1. ordered CsNaS0.5Te0.5 (space group P4mm): PET-OMat-S (machine-learned potential) lowest zone-center optical phonon frequency (negative if imaginary) 42.50 cm^-1, average κL at 300 K 0.492 W m-1 K-1, lattice thermal conductivity perpendicular to the c axis at 300 K 0.568 W m-1 K-1, κL,c(300 K) 0.342 W m-1 K-1, average lattice thermal conductivity of the isotopically pure crystal at 300 K 0.493 W m-1 K-1
2. Ti3S2Se4 (space group P-3m1): LAK density of electronic states g(E) within roughly 0.2 eV on either side of the Fermi level 0.207 states/eV per atom
3. Au-Sn compound AuSn (space group I4/mmm): DFT (PBEsol) (remark: doubtful) mean Fermi velocity ⟨vF⟩ 11.37 10⁵ m/s
4. Rh-Pt-Al compound Rh4PtAl5 (space group P4/mmm): rSCAN (remark: doubtful: it includes the strain energy of another functional's geometry) formation enthalpy -1.1 eV atom⁻¹